Computed values

GGA-PBE predicts that the (010) surface of SnS in Pnma (8.1 Å film) has a CBM depth below vacuum of 3.98 eV. As measured, SnS (Pnma) has an electron affinity of 3.65 eV (single crystal, 300 K, XPS and IPES).